Within HSE06 (partly with r2SCAN force constants) + T-matrix and Boltzmann transport, a Mn interstitial defect in 4H-silicon carbide (4H polytype, charge +1, no free-carrier scattering, 1e20 defects/cm³, averaged over directions) (remark: the same calculation in r2SCAN missed its lab check on dopants that give free carriers; the defect's scattering is probably a little low) is found to have a lattice thermal conductivity κ_L at 300 K with the defect modeled as a massless force-constant perturbation of 353 W/(m K).